Calculated properties

With r2SCAN+rVV10, we obtain for Ti on As's site in α-As2Te3 (C2/m) (on the 4i site with 6 Te neighbours at a mean 2.87 Å) a net atomic charge of Ti from Bader analysis, defect charge state +1 of 1.51 e and a net atomic charge of Ti from Bader analysis, defect charge state 0 of 1.42 e.